Simulation summary

Gd₃BiO₃ (No. 12), gap: HSE06 / Meep, on r2SCAN with the gap of HSE06 / mask-induced best-focus difference between two pitches 6.3 nm / contrast for dense lines and spaces on the mask 98.9 %
HfAl₄C₄ (No. 164), gap: HSE06 / Meep, on r2SCAN / mask-induced best-focus difference between two pitches 5.7 nm / contrast for dense lines and spaces on the mask 98.1 %
half-Heusler MgPdSb (No. 216), gap: HSE06 / Meep, on r2SCAN / mask-induced best-focus difference between two pitches 9.0 nm / contrast for dense lines and spaces on the mask 95.3 %
Sc₃Al (No. 194), gap: HSE06 / Meep, on r2SCAN / mask-induced best-focus difference between two pitches 8.6 nm / contrast for dense lines and spaces on the mask 93.2 %
GaSnBi (I4mm), gap: HSE06 / an index that was given by hand (remark: with an index that was given by hand) / mask-induced best-focus difference between two pitches 13.5 nm / thickness needed to block 193 nm light to OD 3 59 nm / contrast for dense lines and spaces on the mask 92.9 % / refractive index n of the film at 193 nm 1.00 / Im(ñ) of the film at 193 nm 1.93
Ba₁₀Bi₄O₃ (No. 139), gap: HSE06 / an index that was given by hand (remark: with an index that was given by hand) / mask-induced best-focus difference between two pitches 10.1 nm / thickness needed to block 193 nm light to OD 3 127 nm / contrast for dense lines and spaces on the mask 98.0 % / refractive index n of the film at 193 nm 1.16 / Im(ñ) of the film at 193 nm 0.86
Hf₂CSb (No. 194), gap: HSE06 / an index that was given by hand (remark: with an index that was given by hand) / mask-induced best-focus difference between two pitches 9.2 nm / thickness needed to block 193 nm light to OD 3 55 nm / contrast for dense lines and spaces on the mask 93.5 % / refractive index n of the film at 193 nm 1.40 / Im(ñ) of the film at 193 nm 2.00
Tc2Co (Cmcm), gap: HSE06 / an index that was given by hand (remark: with an index that was given by hand) / mask-induced best-focus difference between two pitches 8.8 nm / thickness needed to block 193 nm light to OD 3 41 nm / contrast for dense lines and spaces on the mask 91.9 % / refractive index n of the film at 193 nm 1.60 / Im(ñ) of the film at 193 nm 2.64
Ca₃Be₂Ge₄ (No. 12), gap: HSE06 / Meep, on r2SCAN / mask-induced best-focus difference between two pitches 9.4 nm / contrast for dense lines and spaces on the mask 93.4 %
Y₆N₅ (No. 12), gap: HSE06 / an index that was given by hand (remark: with an index that was given by hand) / mask-induced best-focus difference between two pitches 6.5 nm / thickness needed to block 193 nm light to OD 3 96 nm / contrast for dense lines and spaces on the mask 99.0 % / refractive index n of the film at 193 nm 1.55 / Im(ñ) of the film at 193 nm 1.13
Li₅InSn (No. 160), gap: HSE06 / an index that was given by hand (remark: with an index that was given by hand) / mask-induced best-focus difference between two pitches 9.8 nm / thickness needed to block 193 nm light to OD 3 63 nm / contrast for dense lines and spaces on the mask 94.2 % / refractive index n of the film at 193 nm 1.30 / Im(ñ) of the film at 193 nm 1.76
Rb₂OsO₅ (No. 107), gap: HSE06 / an index that was given by hand (remark: with an index that was given by hand) / mask-induced best-focus difference between two pitches 15.9 nm / thickness needed to block 193 nm light to OD 3 210 nm / contrast for dense lines and spaces on the mask 99.9 % / refractive index n of the film at 193 nm 1.96 / Im(ñ) of the film at 193 nm 0.50
Sm3Co6Sn5 (Immm), gap: HSE06 / Meep, on PBEsol / mask-induced best-focus difference between two pitches 8.7 nm / contrast for dense lines and spaces on the mask 93.5 %
Sc₈ZrN₆ (No. 148), gap: HSE06 / Meep, on r2SCAN / mask-induced best-focus difference between two pitches 6.4 nm / contrast for dense lines and spaces on the mask 99.1 %
Cd₄Te₃S (No. 31), gap: HSE06 / Meep, on r2SCAN+rVV10 with the gap of HSE06 / mask-induced best-focus difference between two pitches 6.0 nm / contrast for dense lines and spaces on the mask 95.9 %
Y₂Zr₂N₃ (No. 12), gap: HSE06 / an index that was given by hand (remark: with an index that was given by hand) / mask-induced best-focus difference between two pitches 7.5 nm / thickness needed to block 193 nm light to OD 3 119 nm / contrast for dense lines and spaces on the mask 100 % / refractive index n of the film at 193 nm 1.70 / Im(ñ) of the film at 193 nm 0.90
Mn₂Pd₅Cu (No. 65), gap: HSE06 / Meep, on r2SCAN / mask-induced best-focus difference between two pitches 13.0 nm / contrast for dense lines and spaces on the mask 94.1 %